DFT results

Ti6Ru2ZnCd3 (I4mm)
functional: AM05
remark: doubtful: it includes the strain energy of another functional's geometry
enthalpy of mixing ΔH_mix from the P4/mmm end members Ti3RuZn2 and Ti3RuCd2: 15.74 meV atom⁻¹

CdRu2Ti6Zn3 (I4mm)
functional: AM05
remark: doubtful: it includes the strain energy of another functional's geometry
enthalpy of mixing ΔH_mix from the P4/mmm end members Ti3RuZn2 and Ti3RuCd2: 15.78 meV atom⁻¹